Calculated properties

## BaPdSe in I4/mmm, #139
DFT (r2SCAN) results
mass per unit volume: 5.60 g/cm³
E_coh per atom: 4.10 eV per atom